Compound; Symmetry; Functional; Elastic constant (C44) [GPa]; Elastic constant (C55) [GPa]; Elastic constant (C66) [GPa]
Y6Ru5Ag; Immm; r2SCAN; 38.5; 60.5; 37.0